Calculated properties

compound; system; functional; remark; stable charge with the Fermi level at the VBM of 4H-SiC [e]; stable charge with the Fermi level at the CBM of 4H-SiC [e]
Si on C's site near the interface of SiO2 on 4H-SiC(1-100); 1.9 Å into the 4H-SiC from interface 1, at a site bonded to 4 Si; HSE06; "one site in one model; shallow levels aren't counted"; 1; 0.00
C interstitial near the Al2O3/4H-SiC(0001) interface; depth 1.1 Å in a-Al2O3 from interface 1 with the Si face (0001) of 4H-SiC, bonding 1Al+2O (charge +2) and 3Al+1O (charge -2); HISS; "one site in one model; shallow levels aren't counted; includes a wider rearrangement of the stack; the defect moves or rebonds away from this site; its depth differs with its charge"; 2; -2